Calculated properties

We ran r2SCAN on HSE06 geometries on fluorine replacing oxygen adjacent to silicon replacing germanium in alpha-quartz GeO2 (space group P3_121, No. 152) (charge 0, spin 1/2, about C1 symmetry, nucleus: O with 2 Ge at 1.74 to 1.75 Å, 3.37 Å from the atom with the most spin) (remark: this charge is never the stable one) and found that its oxygen-17 quadrupole coupling constant (QCC) is -7.42 MHz and its Voronoi atomic spin population ρ is 0.010 electrons.
When W on Hf's site next to interstitial O in monoclinic HfO2 (space group P21/c) (charge +1, spin 1/2, about C1 symmetry, nucleus: O with 3 Hf at 2.05 to 2.11 Å, 4.35 Å from the atom with the most spin) is calculated with DD-PBE0 on HSE06 geometries (remark: this charge is never the stable one; the sign means little, as η is near 1), the oxygen-17 quadrupole coupling constant (QCC) is 0.87 MHz.
We ran HSE on fluorine replacing oxygen adjacent to fluorine replacing oxygen in rutile TiO2 (charge 0, spin 1, about C2 symmetry, nucleus: O with 3 Ti at 1.87 to 2.03 Å, 2.03 Å from the atom with the most spin, mean of 2 alike) (remark: the sign means little, as η is near 1) and found that its oxygen-17 quadrupole coupling constant (QCC) is 1.30 MHz and its asymmetry parameter η is 0.95.
When a tantalum interstitial in alpha-Al2O3 (charge +1, spin 1, about S6 symmetry, nucleus: O with 4 Al at 1.84 to 1.98 Å, 4.29 Å from the atom with the most spin, mean of 6 alike) is calculated with HSE (remark: the sign means little, as η is near 1), the oxygen-17 quadrupole coupling constant (QCC) is 2.21 MHz and the asymmetry parameter η is 0.91.